Calculated properties

[MACE-MPA-0 (machine-learned potential)] LaO3Y in P21/m, (010) slab, 7.5 Å film: surface energy = 1.07 J/m²
[MACE-MPA-0 (machine-learned potential)] monoclinic NbTe2 in C2/m, (010) slab, 5.4 Å film: surface energy = 0.51 J/m²
[DFT (PBEsol)] zinc blende ClCu in F-43m, (110) slab, 9.4 Å film: surface energy = 0.02 J/m²
[SevenNet-l3i5 (machine-learned potential)] AlGa2N3 in Imm2, (100) slab, 9.5 Å film: surface energy = 1.88 J/m²
[revPBE+D3(BJ)] Al2Cu in Cmmm, (010) slab, 17.4 Å film (remark: doubtful: it includes the strain energy of another functional's geometry): surface energy = 1.99 J/m²
[DFT (PBEsol)] HfO4Ti in Pc, (010) slab, 14.2 Å film: surface energy = 1.06 J/m²
[SCAN] Al6As3P2Sb in Cm, (010) slab, 18.2 Å film (remark: doubtful: it includes the strain energy of another functional's geometry): surface energy = 0.80 J/m²
[PET-OMAD-S (machine-learned potential)] CIn2O in P-6m2, (11-20) slab, 7.7 Å film: surface energy = 0.81 J/m²
[rigid-ion Morse (force field)] Mg2O8Sn3 in C2/m, (100) slab, 4.9 Å film: surface energy = 0.62 J/m²
[DFT (PBE)] BMn2 in I4/mcm, (101) slab, 6.4 Å film (remark: doubtful): surface energy = 3.51 J/m²
[DFT (PBE)] AlLuNiRe in F-43m, (110) slab, 6.7 Å film (remark: doubtful: it includes the strain energy of another functional's geometry): surface energy = 1.39 J/m²
[PET-MAD-S 1.6 (machine-learned potential)] GeHfO4 in P2/c, (001) slab, 7.4 Å film: surface energy = 1.25 J/m²
[PET-OMat-S (machine-learned potential)] beta-N4Sn3 in P63/m, (0001) slab, 8.6 Å film (remark: doubtful: the cell's symmetry or starting geometry may have kept it from a lower structure): surface energy = 1.52 J/m²
[r2SCAN+rVV10] CrB-type SrSi in Cmcm, (001) surface, 10.1 Å film (remark: doubtful: it includes the strain energy of another functional's geometry): surface energy = 0.78 J/m²
[SCAN] NNbO in I41md, (100) slab, 3.9 Å film (remark: doubtful: it includes the strain energy of another functional's geometry): surface energy = 0.69 J/m²
[PBE+D3] alpha-Ga2O3 in R-3c, (0001) slab, 9.0 Å film (remark: doubtful: it includes the strain energy of another functional's geometry): surface energy = 1.30 J/m²
[DFT (PBE)] LiGaSe2 in R3m, (11-20) surface, 8.1 Å film: surface energy = 0.20 J/m²
[DFT (PBE)] Pb2STe in R-3m, (11-20) slab, 6.7 Å film: surface energy = 0.46 J/m²
[PET-MAD-S 1.6 (machine-learned potential)] LuO4Ta in Pc, (010) slab, 5.0 Å film: surface energy = 0.88 J/m²
[EAM (force field)] Al2Mg in Cmcm, (100) slab, 4.2 Å film: surface energy = 0.83 J/m²
[r2SCAN+rVV10] Cd2SSe in P4/mmm, (110) slab, 13.8 Å film (remark: doubtful: it includes the strain energy of another functional's geometry): surface energy = 0.48 J/m²
[DFT (PBEsol)] perovskite BaZrS3 in Pnma, (100) surface, 10.8 Å film (remark: doubtful: it includes the strain energy of another functional's geometry): surface energy = 0.61 J/m²
[DFT-LDA] NaCrSe2 in R-3m, (11-20) surface, 3.7 Å film: surface energy = 0.61 J/m²
[Vashishta (force field)] InP, (110) slab, 18.7 Å film: surface energy = 0.60 J/m²; vs experiment: surface energy = 0.86 J/m² (single crystal, (110) face, indentation bend fracture)